Computed values

Q: What does r²SCAN+rVV10 give for a Cl atom (in Cl3Ti; bonded to Ti; one of 3 alike) of the adsorbed product of the step O-H* + TiCl4 → O-TiCl3* + HCl on Ge(100)-(2×1):H,OH with one of each on every dimer and all OH along the same edge of the row (coverage 0.78 × 10¹⁴ cm⁻²) (remark: the product may have lower forms)?
A: The Cl–Ti bond length is 2.20 angstrom and the z − z(top heavy atom of the adsorbate-free surface) is 0.6 angstrom.

Task: estimate the r²SCAN+rVV10 result for a Cl atom (in Cl2Ti; bonded to Ti, and to Co of the surface; one of 2 alike) of the adsorbed product of the step TiCl3* → TiCl2* + Cl* (earlier: TiCl4 dissociates at its bond to Cl) on clean (0001) surface of cobalt (coverage 1.19 × 10¹⁴ cm⁻²) (remark: the product may have lower forms).
Answer: Cl–Ti bond length 2.29 angstrom, bond length between adsorbate Cl and surface Co 2.58 angstrom and z − z(top heavy atom of the adsorbate-free surface) 2.7 angstrom

Task: estimate the r²SCAN+rVV10 result for a Cl atom (in Cl3Ti; bonded to Ti; accepting 2 H bonds from N; one of 2 alike) of the adsorbed product of the step N-H* + TiCl4 → N-TiCl3* + HCl on AlN(10-10) slab with each top Al terminated by a single NH2 and each top N by a single H (coverage 1.08 × 10¹⁴ cm⁻²) (remark: the product may have lower forms).
Answer: Cl–Ti bond length 2.43 angstrom, d_min(H···A) for H-bonds accepted from N 2.23 angstrom and z − z(top heavy atom of the adsorbate-free surface) 1.5 angstrom